According to vdW-DF3-opt2, orthorhombic In2 Pd1 (010) in Fddd, no. 70 (12.3 Å thick film) (remark: doubtful: it includes the strain energy of another functional's geometry) has a surface energy σ of 0.91 J m⁻².

At the DFT-PBEsol level, tetragonal Ba1 Sc1 Si1 (100) in P4/nmm, no. 129 (4.8 Å thick film) shows a surface energy σ of 0.82 J m⁻².